Task: estimate the PBE result for the (11-20) surface of InAuNiSn in P3m1 (8.4 Å film).
Answer: surface energy 0.83 J/m²

Task: estimate the LDA result for the (100) surface of GeSiO4 in Pmn21 (4.2 Å film).
Answer: calculated smallest direct gap 0.214 eV

Task: estimate the PBE+D3(BJ) result for K8SbP5 in Amm2.
Answer: density of states within about 0.4 eV of the Fermi level 0.249 states/eV per atom and energy of mixing from K4Sb3 and K4P3 in the Cmcm structure 27.38 meV/atom

Q: What does LAK give for MgZnSSe in I212121 (remark: doubtful: it includes the strain energy of another functional's geometry)?
A: The energy of mixing from Zn2SSe and Mg2SSe in the P-4m2 structure is 7.718 meV/atom.

Q: What does HSE06@PBE give for Cd2PI (11-20) in R3m (8.7-Å-thick slab)?
A: The electron affinity is 3.62 eV.

Task: estimate the HSE06@PBE result for CaMgGe (110) in F-43m (9.6-Å-thick slab).
Answer: calculated band gap 1.05 eV

Task: estimate the PBEsol result for CuAlAsI in I212121.
Answer: calculated widest gap near the Fermi level 0.599 eV and calculated gap between filled and empty levels 0.599 eV

Q: What does HSE06@PBE give for antifluorite Ca2Si (111) (8.3-Å-thick slab)?
A: The electron affinity is 1.71 eV.